First-principles data

Q: What does GFN1-xTB (tight binding) give for Al2PAs (space group P-4m2, tetragonal)?
A: The incompressibility is 69 GPa.

Task: estimate the MACE-MPA-0 (machine-learned potential) result for SnSiO4 (space group Pc).
Answer: incompressibility 38 GPa

Q: What does SevenNet-0 (machine-learned potential) give for BaSrRu2O6 (space group Amm2, orthorhombic)?
A: The incompressibility is 136 GPa.

Task: estimate the DFT-PBE result for GeHfN2 (space group R-3m, rhombohedral).
Answer: incompressibility 159 GPa